## germanium vacancy (V_Ge) near the interface of SiO2 with (110)-oriented Si0.75Ge0.25 biaxially strained to match silicon, Si0.75Ge0.25 side of interface 1, depth 2.8 Å, 4 Si first neighbours
HISS results
remark: one site in one model; a metastable level in HSE06; the defect moves or rebonds away from this site; a nearby site is lower; a lower state of another sort isn't counted; the same calculation in HSE06 missed its lab check
thermodynamic charge transition level ε(+2/+1) referenced to the Si0.75Ge0.25 valence band maximum: 0.03 eV